gas-phase ion-pair formation e⁻ + SiMe2(OEt) → SiMe2⁻ + OEt⁺ (rearranged) + e⁻
functional: B2GP-PLYP-D3(BJ)//ωB97X-D3(BJ)
remark: not checked against measurements
thermochemical threshold energy at 0 K: 9.70 eV

the gas-phase dissociative ionization e⁻ + Al(nPr)Cl → AlCl⁺ + nPr + 2 e⁻
functional: ωB97M-V//ωB97X-D3(BJ)
remark: not checked against measurements
thermochemical threshold energy at 0 K: 10.43 eV

the gas-phase dissociative ionization e⁻ + GeMe(CF3) → Ge(CF3) + CH3⁺ + 2 e⁻
functional: CCSD(T)//ωB97X-D3(BJ)
remark: not checked against measurements
thermochemical threshold energy at 0 K: 12.64 eV

gas-phase ion-pair formation e⁻ + Co(NMe2)2 → Co(NMe2)⁺ + NMe2⁻ + e⁻
functional: B2GP-PLYP-D3(BJ)//ωB97X-D3(BJ)
remark: not checked against measurements
thermochemical threshold energy at 0 K: 8.94 eV